First-principles data

Within PET-OMat-S (machine-learned potential), Co2CuIn4 (space group C2/m) (remark: doubtful: it relaxed to a cell whose proportions differ from the given one's by over 8%; without LO-TO splitting) is found to have a top optical phonon of 208 cm-1.
CaPdP (space group P63/mmc) was studied in PBEsol, where its volume equals 19.5 Å³/atom.
LiMgPt3Si (space group R3m) was studied in LDA, where its density of states within about 0.2 eV of the Fermi level equals 0.319 states/eV per atom.
Within r²SCAN, LiPbCoH6 (space group P3m1) is found to have an energy of formation of -0.04 eV/atom.
MnPd2Pt9 (space group P4/mmm) was studied in r²SCAN, where its bulk modulus equals 242 GPa.
K3SeF (space group Pm-3m) was studied in PET-OMat-S (machine-learned potential), where its shear modulus (Hill average) equals 14.21 GPa, its Young's modulus (Hill average) equals 35.05 GPa, its elastic constant C11 equals 48.85 GPa, its elastic constant C12 equals 8.41 GPa, its elastic constant C44 equals 11.19 GPa and its Poisson's ratio (Hill average) equals 0.233.
In3AlNAs3 (space group P3m1) was studied in HSE06, where its calculated band gap equals 0.00 eV.
Bi2CN2O2 (space group P-3m1) was studied in HSE06, where its calculated smallest direct gap equals 3.304 eV.
Within LDA, MoS2 (space group R-3m) is found to have a density of states within about 0.2 eV of the Fermi level of 0.431 states/eV per atom and a mean Fermi velocity of 3.859 10⁵ m/s.
Zn2HgS2Te (space group I-4m2) (at 6 GPa) was studied in HSE06, where its lattice constant a equals 4.011 Å, its lattice constant c equals 17.00 Å, its density equals 6.352 g/cm³, its mean distance to the nearest neighbour equals 2.394 Å, its shortest distance from Zn to its first shell of neighbours equals 2.329 Å and its longest distance from Zn to its first shell of neighbours equals 2.547 Å.
Within MACE-MPA-0 (machine-learned potential), Ga4Al3As3Sb4 (space group R3m) is found to have an energy of formation of -0.24 eV/atom.
Ca4NiSe5 (space group R-3m) was studied in PBEsol, where its volume equals 23.0 Å³/atom.
SbSe2 (space group C2/m) (+3% biaxial strain in the (001) plane) was studied in PBEsol+D3(BJ), where its calculated band gap equals 0.72 eV.
Within GFN1-xTB (tight binding), lead monotelluride (space group P6_3/mmc) (-1% uniaxial strain along [0001]) is found to have an energy relative to the unstrained cell of 0.555 meV/atom and a uniaxial stress, positive in tension of -0.577 GPa.
Within PBEsol, C4H14I2CoN2O6 (space group P2_1/c) is found to have a lowest optical phonon at the zone centre (negative if imaginary) of 31.91 cm⁻¹.
Within r2SCAN+D3(BJ), C20H17ClN2O4 (space group P1) (at 1.5 GPa) (remark: doubtful) is found to have a mean electron mass of 5.75 m_e.
AuNbS3 (space group P21/m) was studied in r2SCAN+D3(BJ), where its volume equals 21.1 Å³/atom.
Within PBEsol, Ga4B3N7 (space group R3) is found to have a mean electron mass of 0.54 m_e.
MnPt2 (space group C2/m) was studied in r²SCAN, where its calculated band gap equals 0.00 eV.
TiSiC2 (space group P6_3mc) (+1.5% uniaxial strain along [11-20], other dimensions held) was studied in HSE03, where its calculated band gap equals 1.75 eV.
Sc3HfN4 (space group Cmmm) was studied in MACE-MPA-0 (machine-learned potential), where its bulk modulus equals 217 GPa.
CuCo3 (space group P-6m2) was studied in LDA (remark: doubtful: it includes the strain energy of another functional's geometry), where its energy of formation equals 0.07 eV/atom.
Within HLE17, ordered In2SSe1.5Te0.5 (space group Pm) is found to have a median energy of the optical transitions of 4.180 eV.
Ca4ZnS5 (space group R-3m) (on the lattice of Ca4ZnSe5) was studied in r²SCAN, where its calculated band gap equals 2.66 eV.